Nb₂V₂CN₃(11-20) surface (P3m1), 5.8 Å film
functional: r²SCAN+D3(BJ)
remark: doubtful: it includes the strain energy of another functional's geometry
γ_surf: 3.13 J m-2

Cr₂Hf₂C₃ (chromium hafnium carbide) (C2/m)
functional: r²SCAN
mean atomic volume: 11.6 Å3/atom

LaSnSe (lanthanum tin selenide) (P4/nmm), (100) slab, 8.4 Å film
functional: HSE12
remark: doubtful
electron affinity (EA): 3.89 eV

BSi2P (I-42d)
functional: SevenNet-l3i5 (machine-learned potential)
mean atomic volume: 15.7 Å3/atom